Calculated properties

Task: estimate the r²SCAN result for AgZn2 (space group Cmcm).
Answer: Ag 4d projected DOS at the Fermi level (states/eV per Ag atom) 0.034 and Zn 3d projected DOS at the Fermi level (states/eV per Zn atom) 0.005